crystal  space group  system  method  remark  result
diamond cubic Si  Fd-3m  La on Si's site  HSE06  not checked against measurements  maximum stable charge state, q_max 1 e; lower limit of the stable charge states -1 e
a shorted capacitor of tetragonal (P4mm) BaTiO3 (001) between Pt(001) electrodes  -  17 cation planes thick, ending in TiO2, at -3% biaxial strain, fcc Pt strained to fit the film, abrupt single-domain model, planes counted from the interface that the polarization points away from  r²SCAN+rVV10  not checked against measurements  layer-resolved density of states at EF for cation layer 7 5.6e-06 per eV per cation; layer-resolved density of states at EF for cation layer 8 7.6e-08 per eV per cation; layer-resolved density of states at EF for cation layer 9 4.5e-06 per eV per cation; layer-resolved density of states at EF for cation layer 10 2.1e-07 per eV per cation; layer-resolved density of states at EF for cation layer 11 6e-05 per eV per cation; layer-resolved density of states at EF for cation layer 12 4.3e-06 per eV per cation
cubic TiC  Fm-3m  manganese diffusion via vacancies, on the C sublattice, in a pair with one C vacancy  PBEsol on r²SCAN geometries  not checked against measurements  solute–vacancy binding enthalpy at 0 K (positive when the pair is bound) 0.10 eV
α-AlF3  R-3c  nickel replacing aluminum  r²SCAN with HSE06 band edges  less sure for a partly filled d or f shell; the host's gap may be too narrow; this method missed its lab check  (+1/0) defect level above the top of the valence band 2.04 eV; (+1/0) defect level below the bottom of the conduction band 8.48 eV; (0/−1) defect level above the top of the valence band 3.86 eV; (0/−1) defect level below the bottom of the conduction band 6.65 eV
gas-phase dissociation CrMe⁻ → Cr⁻ + CH3  -  -  ωB97M-V//ωB97X-D3(BJ)  not checked against measurements  dissociation energy (T = 0 K) 1.94 eV
an O vacancy near the interface of amorphous Al2O3 on amorphous InGaZn4O7  -  1.9 Å into the amorphous Al2O3 from interface 1  HSE06  one site in one model; one charge is only metastable; a lower structure may be missing; this method missed its lab check  thermodynamic charge-state transition energy (+2/0) measured from the valence band top of amorphous InGaZn4O7 4.01 eV
gas-phase reaction TiI → Ti + I  -  -  a collision-limit estimate on r²SCAN-D4//PBE0-D3(BJ)  not checked against measurements; a ground state's spin is unsure  upper bound on log10(k∞/s⁻¹) at 200 °C -24.1; upper bound on log10(k∞/s⁻¹) at 300 °C -17.4; upper bound on log10(k∞/s⁻¹) at 400 °C -12.7
an isolated pair of neutral Sb and I atoms  -  lowest electronic state found, spin-unrestricted  scalar-relativistic r²SCAN  -  ⟨S^2⟩ at 2.4 Å separation 2.01